DFT results

At the HSE06 level, Cu2AgCo (space group Pmm2) (remark: doubtful: it includes the strain energy of another functional's geometry) shows a formation energy per atom of 0.13 eV/atom. According to LDA, VTeS (space group P2/m) (spins ferromagnetic) (remark: doubtful: it includes the strain energy of another functional's geometry) has a formation energy per atom of -0.66 eV/atom. At the PBEsol level, Lu2SSe2 (space group C2/m) (C2/m order) (remark: doubtful: it relaxed to a cell whose proportions differ from the given one's by over 8%) shows a formation energy per atom of -1.87 eV/atom. According to LDA, Ni5Pt3Ge3Si5 (space group Cm) (remark: doubtful: it includes the strain energy of another functional's geometry) has a formation energy per atom of -0.56 eV/atom. According to r2SCAN, Cs2MgZnAg2S4 (space group C222) has a formation energy per atom of -1.07 eV/atom. At the HSE06 level, Pd2Pt2Ba2As3 (space group I-4m2) shows a formation energy per atom of -0.97 eV/atom. At the PBEsol level, PdSr2CaO5 (space group Immm) shows a formation energy per atom of -2.06 eV/atom. According to r2SCAN, Au3La4Ge (space group Pmm2) has a formation energy per atom of -0.89 eV/atom. At the r2SCAN+rVV10 level, W4SeTe7 (space group Pm) shows a formation energy per atom of -0.14 eV/atom. At the AM05 level, MnCoSi (space group I4mm) (remark: doubtful: it includes the strain energy of another functional's geometry) shows a formation energy per atom of -0.41 eV/atom. According to rev-vdW-DF2, Ga2NP (space group Pmma) has a formation energy per atom of -0.04 eV/atom. At the MACE-MPA-0 (machine-learned potential) level, ZrTaAg8 (space group Cmmm) shows a formation energy per atom of 0.08 eV/atom. According to PBEsol, SnCdPb4S6 (space group P2/m) has a formation energy per atom of -0.53 eV/atom. In experiments on BaWO4 (I41/a), the formation enthalpy is -407.7 kcal/mol (298 K). According to WC, scheelite-type BaWO4 (space group I41/a) (remark: doubtful: it includes the strain energy of another functional's geometry) has a formation energy per atom of -2.78 eV/atom. At the r2SCAN level, Ni3Pt4VSi4 (space group Pm) shows a formation energy per atom of -0.60 eV/atom. At the LDA level, V2SSe3 (space group Pmm2) (remark: doubtful: it includes the strain energy of another functional's geometry) shows a formation energy per atom of -0.75 eV/atom. At the rMS-RPBEl level, Cr2MoTaC2 (space group Pm) shows a formation energy per atom of -0.11 eV/atom. At the r2SCAN level, ZrBaN2 (space group R-3m) shows a formation energy per atom of -1.35 eV/atom. According to HSE06, RbFr3BrCl3 (space group Amm2) has a formation energy per atom of -1.97 eV/atom. According to PBEsol, Zn8Ge (space group I4/mmm) has a formation energy per atom of 0.07 eV/atom. According to RPA@PBEsol, 1T-vanadium(IV) sulfide (space group P-3m1) (remark: doubtful: it includes the strain energy of another functional's geometry) has a formation energy per atom of -1.02 eV/atom. According to r2SCAN, Bi2TiSb (space group Cmc21) has a formation energy per atom of -0.08 eV/atom. At the rVV10 level, SnSTe (space group P2/m) shows a formation energy per atom of -0.25 eV/atom. At the r2SCAN level, SbAlPAs (space group Pmm2) shows a formation energy per atom of -0.05 eV/atom.